Calculated properties

| formula | symmetry | functional | result |
|---|---|---|---|
| Ti-Pd-Pt compound TiPd2Pt | I4/mmm | DFT-r2SCAN | heat of formation -0.75 eV/atom |
| BrF6Li3 | Cm | DFT-HSE06 | calculated minimum vertical gap between the valence and conduction bands 5.33 eV; mass density 3.02 g/cc; E_compound − E_competing phases 61 meV per atom |
| Li-Ga compound LiGa2 | Immm | DFT-r2SCAN | V/N 17.1 Å^3/atom |
| Li-Mg-Hg-Cd compound LiMgHgCd | F-43m | DFT-r2SCAN | calculated bandgap 0.00 eV |